| Crystal | Symmetry | System | Theory | Result |
|---|---|---|---|---|
| C2Ti3 | Fddd | - | r2SCAN | average QTAIM atomic volume of Ti 11.2 Å^3; average QTAIM atomic volume of C 13.6 Å^3 |
| cubic GaMn2Ni | - | - | r2SCAN | interband part of Im ε(ω) at a photon energy of 3 eV 19; interband part of Im ε(ω) at a photon energy of 5 eV 9.9 |
| kappa-phase Mo4NiZr9 | - | - | r2SCAN | mean net atomic charge of Zr from Bader analysis 0.83 e; mean net atomic charge of Mo from Bader analysis -1.31 e; mean net atomic charge of Ni from Bader analysis -2.20 e |
| Ba2IrO6Ta | Fm-3m | - | r2SCAN | occupation n_5p per Ba atom 5.9; normalized first moment of the occupied Ba 5p projected density of states about the VBM -12.14 eV; occupation n_5d per Ir atom 7.0; normalized first moment of the occupied Ir 5d projected density of states about the VBM -2.75 eV; occupation n_5d per Ta atom 2.5; normalized first moment of the occupied Ta 5d projected density of states about the VBM -5.30 eV |
| NpO6TaTl | Imma | - | r²SCAN+U | E_form -2.7 eV/atom |
| Ge2Na3NpTe6 | C2/m | - | r²SCAN+rVV10 | N(EF) including spin-orbit coupling 0.38 per eV per atom |
| LaS6Sn3 | P21/m | - | HSE06 | calculated band-gap energy 0.0 eV |
| Cs2O5Te2 | Pbca | - | r2SCAN | electron mass parallel to the b-axis 0.48 m_0; effective electron mass in the c direction 0.49 m_0; electron effective mass along the a axis 2.8 m_0 |
| AuPd3Sb4Sr2 | P-4m2 | - | r2SCAN | electronic DOS at the Fermi energy 0.36 per eV per atom |
| AgF6InNa2 | R3 | - | r2SCAN | electron DOS mass mde 0.54 m_0; effective density of states for electrons at T = 300 K 1e+19 cm^-3; splitting between the lowest and second-lowest conduction bands 4.17 eV; effective mass of a hole (m*h) 20 m_0; density of states effective mass of holes 34 m_0; NV (300 K) 5.1e+21 cm^-3 |
| CdK2N12 | C2/m | - | r2SCAN | electron mass parallel to the b-axis 2.0 m_0; me* at 15° from the ab-plane normal 9.7 m_0; electron effective mass in a direction tilted 15 degrees from the a axis 23 m_0 |
| CaGe2IrY | C2/m | - | r2SCAN | plasma energy ħω_p 3.12 eV; rms electron group velocity at EF 4.85 ×10⁵ m/s; ρ0 × λ 26.9 ×10⁻¹⁶ Ω m²; smallest principal plasma frequency 1.36 eV; maximum plasma energy ħω_p 4.61 eV; product of resistivity and electron mean free path along the most favourable axis 13.3 ×10⁻¹⁶ Ω m² |
| CoPt6Ti | P4/mmm | - | r2SCAN | electronic DOS at the Fermi energy 0.72 per eV per atom |
| Br4CrTl2 | I4/mmm | - | r²SCAN+U+rVV10 | CIELAB lightness L* 43; CIELAB a* 1; CIELAB b* (+ yellow, − blue) -2; C* value in CIELAB color space 3 |
| Mg4PdGa2 | Cmmm | - | r2SCAN | hyperbolic bandwidth 0.00 eV; average interband ε₂ between 800 and 2500 nm 38 |
| ScCrAsO6 | P42nm | - | r²SCAN+U | band gap pressure coefficient 17.7 meV/GPa; calculated volumetric deformation potential of the energy gap -3.95 eV; calculated change in the smallest direct energy gap per unit volumetric strain -3.96 eV; volume scaling exponent of the magnetic moment 0.98; bulk modulus (K) 224 GPa |
| CoIr3 | Imm2 | - | r2SCAN | V/N 14 A^3/atom |
| AlRuSc2 | Fm-3m | recoil-free γ-ray resonance absorption by ruthenium-99 | r2SCAN | Ru IS vs. Ru metal 0.01 mm/s; Mössbauer quadrupole coupling of ruthenium 0.00 mm/s |
| ReHCl6 | P-1 | - | r²SCAN+rVV10 | zz component of the Re electric-field-gradient tensor in its principal axis system 1.77 ×10²¹ V/m²; EFG asymmetry (Re) 0.63; absolute value of the nuclear quadrupole coupling constant of rhenium 82.9 MHz; highest Re NQR frequency 23.3 MHz; zz component of the H electric-field-gradient tensor in its principal axis system 0.52 ×10²¹ V/m²; EFG asymmetry (H) 0.38 |
| CoLu2O14S2Te2 | P-1 | - | r²SCAN+U | occupation n_5d per Lu atom 1.1; normalized first moment of the occupied Lu 5d projected density of states about the VBM -4.29 eV; occupation n_4f per Lu atom 14; normalized first moment of the occupied Lu 4f projected density of states about the VBM -2.60 eV; occupation n_3d per Co atom 7.2; normalized first moment of the occupied Co 3d projected density of states about the VBM -2.29 eV |
| Br6InK2Ti | P-1 | - | r²SCAN+U+rVV10 | electron DOS mass mde 6.8 m_0; effective density of states for electrons at T = 300 K 4.5e+20 cm^-3; separation between the lowest conduction band and the next one of the same spin 0.01 eV; effective mass of a hole (m*h) 1.5 m_0; density of states effective mass of holes 2.0 m_0; NV (300 K) 7.2e+19 cm^-3 |
| HoI6Na2Tl | R3 | - | r²SCAN+rVV10 | V/N 40 A^3/atom |
| Pa3Ru2RhGa3 | P-62m | - | r2SCAN | plasma energy ħω_p 2.22 eV; rms electron group velocity at EF 2.27 ×10⁵ m/s; ρ0 × λ 24.1 ×10⁻¹⁶ Ω m²; smallest principal plasma frequency 1.94 eV; maximum plasma energy ħω_p 2.70 eV; product of resistivity and electron mean free path along the most favourable axis 15.9 ×10⁻¹⁶ Ω m² |
| AuO3Sb | C2/m | - | r2SCAN | elastic constant C44 6.5 GPa; elastic constant C55 18.2 GPa; elastic constant C66 31.9 GPa; elastic constant C15 8.5 GPa; elastic constant C25 2.4 GPa; elastic constant C35 25.1 GPa |